Calculated properties

Crystal	Space group	System	Theory	Result	experiment
B1 NdSe	-	-	PBE	electronic DOS in a window of about ±0.2 eV centered on the Fermi energy 2.103 states/eV per atom; Fermi-surface average of v$_F$ 1.128 10⁵ m/s; spin polarization near the Fermi level 87.07 %; G$_{VRH}$ 26.67 GPa; VRH-averaged elastic modulus E 70.23 GPa; elastic tensor component C$_{11}$ 138.4 GPa	-
In3GaNAs3	Pm	-	LDA	atomic volume 22.7 A^3/atom	-
MgSnO$_2$	Imma	-3.6% strain applied along the [010] axis	r2SCAN+D3(BJ)	atomic volume 16.1 A^3/atom	-
rutile NiF$_2$	-	(001) in-plane biaxial strain of +1.6%	r2SCAN+rVV10	max. atomic spin moment m$_s$ 1.741 μ_B	unstrained NiF2 (rutile, P42/mnm): ordered moment 2 μB (for Ni)